Computed values

When calcite-type AlBO3 is calculated with fully quasi-harmonic phonons in HSE06 (with r²SCAN's k-mesh correction), the mean linear thermal expansion at 300 K in the full quasi-harmonic approximation by HSE06 is 5.5 10⁻⁶/K.
We ran fully quasi-harmonic phonons in HSE06 (with r²SCAN's k-mesh correction) on Zn5Cu6Mg in P-3m1 and found that its mean linear thermal expansion at 300 K in the full quasi-harmonic approximation by HSE06 is 25.9 10⁻⁶/K.
We ran fully quasi-harmonic phonons in HSE06 (with r²SCAN's k-mesh correction) on Al4InN5 in Cmc21 and found that its mean linear thermal expansion at 300 K in the full quasi-harmonic approximation by HSE06 is 3.1 10⁻⁶/K.
We ran fully quasi-harmonic phonons in HSE06 (with r²SCAN's k-mesh correction) on AlWO4 in C2/m and found that its mean linear thermal expansion at 300 K in the full quasi-harmonic approximation by HSE06 is 4.1 10⁻⁶/K.